First-principles data

In the lab, unstrained HgCu2GeS4 (high-temperature orthorhombic, Pmn21) shows a band gap of 1.6 eV. We ran BEEF-vdW on wurtzite-stannite HgCu2GeS4 in Pmn21 (+2.25% equibiaxial strain in (010), other strain components zero) (remark: doubtful: the gap is so narrow that the bands may be crossed or inverted) and found that its theoretical smallest direct gap is 0.098 eV.
When H4Hg2N2BrCl in Pmm2 (+2.4% equibiaxial strain in (001), other strain components zero) is calculated with r2SCAN meta-GGA, the electron effective mass is 0.49 m_e.
We ran rSCAN on MoLuN3 in Ama2 and found that its electron effective mass is 1.05 m_e.
When HfCo6Ge6 in P6/mmm is calculated with r²SCAN+rVV10, the density of states within about 0.4 eV of the Fermi level is 0.567 states/eV per atom.
When RuNb8 in I4/mmm (-0.5% uniaxial strain parallel to [100]) is calculated with SG4, the theoretical band gap is 0.00 eV.
We ran GFN1-xTB (tight binding) on In3PAs2 in Imm2 (ε_biax = -0.8% in the (001) plane) and found that its energy relative to the unstrained cell is 0.614 meV/atom and its mean in-plane stress, positive in tension is -0.450 GPa.
We ran HSE06+D3 on BTe3O3F15 in P63/m and found that its theoretical smallest direct gap is 6.495 eV.
When NiPtAu2Ag4 in Pm (+3% biaxial strain in the (001) plane) is calculated with r2SCAN meta-GGA, the longest distance from Au to its first shell of neighbours is 2.946 Å and the strain normal to the (001) plane is -2.836 %.
We ran r2SCAN meta-GGA on Pd5Ru in C2/m (-0.8% uniaxial strain parallel to [100]) and found that its longest distance from Pd to its first shell of neighbours is 2.792 Å and its mean transverse strain is 0.276 %.
We ran DFT (PBEsol) on HfCs2F4Cl2 in C2/m and found that its lattice constant a is 12.66 Å, its lattice constant b is 6.478 Å, its lattice constant c is 5.415 Å, its density is 4.430 g/cm³, its mean distance to the nearest neighbour is 2.331 Å and its β of the conventional cell is 93.48 °.
When Al6NiPt5 in Cmmm is calculated with DFT (PBEsol), the density of states within about 0.4 eV of the Fermi level is 0.359 states/eV per atom.
We ran PBEsol+DMFT on Ti2ScAs in Cmcm (constrained to the ScZr2As lattice) and found that its largest lasting moment of a d shell in the paramagnet is 0.356 μB, its largest instantaneous moment of a d shell is 1.715 μB and its mass enhancement of the quasiparticles is 1.255.